* Ni2Zn2Al [Imma]: r²SCAN shortest Ni–Al bond length 2.44 Å, shortest Ni–Zn bond length 2.44 Å
* AlNiCoMg [F4̄3m, #216]: r²SCAN net magnetic moment μ 0.00 μB per atom